formula	space group	case	theory	remark	result
abstraction reaction SiCl(CH$_{3}$)$_{3}$ + CH$_{3}$ → SiCl(CH$_{2}$)(CH$_{3}$)$_{2}$ + CH$_{4}$ in the gas phase	-	-	ωB97M-V//ωB97X-D3(BJ)	this method missed its lab check on activation energies	ΔH‡(298 K) relative to separated reactants on the doublet surface 50.9 kJ mol⁻¹
Fe_2/GaAs(110) (clean surface)	-	lowest-energy geometry found, no chemical reaction with the support	rev-vdW-DF2	the same calculation in r2SCAN+rVV10 missed its lab check; an atom lies within the surface; rests on an intact structure that is metastable against reacting with the surface; the flat form isn't level	binding energy per atom relative to isolated adatoms (positive = bound) 0.38 eV; E$_{detach}$ (one atom to an isolated adatom) 0.76 eV; formation energy per metal atom (reference: bulk metal) 1.75 eV; per-atom atomisation energy of the adsorbed cluster into gas-phase atoms, leaving the clean slab 3.28 eV
wurtzite GaN	-	$\mathrm{Cd_{Ga}}$–$\mathrm{Va_{Ga}}$ pair, overall spin moment 2 μB when the defect charge is 0, 3 μB when it is -1, metastable arrangement when it is 0	DD-r2SCAN	the same atoms are lower as another defect; may be a broken-symmetry spin state; the spin is unsure; the carrier changes its orbital on the way; from an extrapolated curve; such barriers missed their lab check, and real ones can be far lower	E$_{b}$,p (classical, CC diagram, q = -1 before capture) 0.25 eV
bare tetragonal SrTiO3(001), SrO-ended	-	ordered monolayer of the phosphonic acid C4H11O3P (R-PO(OH)2 → RPO3H* + H*, R = butyl, H* on a surface anion), 2.2 molecules per square nanometre, with 2 in the computational cell	r2SCAN+rVV10 on rev-vdW-DF2 geometries	not checked against measurements; protons moved, so the layer isn't quite the equation's product; includes a rearrangement of the surface	ΔE$_{rxn}$ per molecule (vs uncoated surface + gas, negative if favourable) -3.96 eV
HF* → F* + H* on Si-terminated TaSi$_{2}$(10$\bar{1}$2) with 19.6 F/nm² preadsorbed	-	1.53 nm² surface supercell	harmonic transition-state theory on rev-vdW-DF2	this method missed its lab check on clean surfaces' barriers; the surface itself rearranges; the layer rearranges into a lower form than its reference; the layer has a lower arrangement that the search missed; counts from the reactant's rearranged layer; the top may be too high, as its layer is in a higher form than the reactant's; may include a further rebuilding of the surface; a lower path, on which other bonds change too, may exist	decadic logarithm of the forward rate coefficient in s⁻¹ at 200 °C -9.1; decadic logarithm of the forward rate coefficient in s⁻¹ at 300 °C -5.2; decadic logarithm of the forward rate coefficient in s⁻¹ at 400 °C -2.5
Al$_{3}$Ni$_{2}$	P$\bar{3}$m1	vacancy-mediated Ag diffusion, Ni-site substitutional–vacancy pair, vacancy also on the Ni site	r²SCAN	not checked against measurements	binding energy of the solute–vacancy pair (positive values mean binding) 0.12 eV
glassy In$_{2}$O$_{3}$	-	In atom (bonded to 5 O; 3.58 Å from the defect) at interstitial H (charge -1; as H on metal; nearest metals In at 1.9 Å, In at 2.8 Å, In at 2.8 Å, In at 3.1 Å and In at 3.5 Å)	HSE06 on r2SCAN geometries	such values missed their lab check, which had only other elements; a learned potential made the glass; usually not the lowest form at this charge	C_Q(¹¹⁵In) 296 MHz
reaction AlH2(N(CH3)3)* → AlH(N(CH3)3)* + H* on Al/Cu-terminated θ-CuAl2(101)	-	-	r2SCAN+rVV10//rev-vdW-DF2	this method puts whole depositions too far uphill	energy change of the surface reaction, each species adsorbed on its own -0.39 eV
decomposition of surface-bound CHNH$_{2}$ to surface-bound NH$_{2}$ and CH on silicon-terminated Mo$_{5}$Si$_{3}$(110)	-	-	optB88-vdW//rev-vdW-DF2	the same calculation in rev-vdW-DF2 missed its lab check	activation energy (E$_{a}$) relative to the adsorbed reactant state 0.73 eV
the aqueous cleavage of the Si-Si bond of SiH(SiH3)2-SiH3 (a cluster model of silicon) by water	-	1 further explicit water, in pure water, direct path with no adduct	DLPNO-CCSD(T)/CBS//B3LYP-D4 plus ωB97M-V/SMD solvation	this method missed its lab check; a structure keeps a stray imaginary mode	free energy of the activated complex relative to the isolated reactants, Si-O bond forming as the Si-Si bond breaks with H transfer, 25 °C 177.9 kJ mol⁻¹
wurtzite AlN	P6$_{3}$mc	$\mathrm{Mn_{Al}}$ center, charge +2, spin 1, about C3v symmetry, nucleus: N with 1 Mn at 1.81 Å and 3 Al at 1.97 to 1.98 Å, 1.81 Å from the atom with the most spin	DD-PBE0 on HSE06 geometries	-	¹⁴N Fermi contact hyperfine constant -3.04 MHz; ¹⁴N anisotropic hyperfine constant b (A∥ = a + 2b) -2.57 MHz; C$_{Q}$(¹⁴N) 2.05 MHz; N↑ − N↓ in the atom's Voronoi cell -0.043 electrons
gaseous Ni(OH)(dmap)	-	name: (1-dimethylamino-2-propoxo)(hydroxo)nickel	PBE0-D3(BJ)//ωB97X-D3(BJ)	not checked against measurements	vertical ionization energy 8.31 eV; adiabatic ionization potential 7.88 eV; vertical first electron affinity 0.13 eV; adiabatic electron affinity (EA_a) 0.47 eV; anion VDE 0.92 eV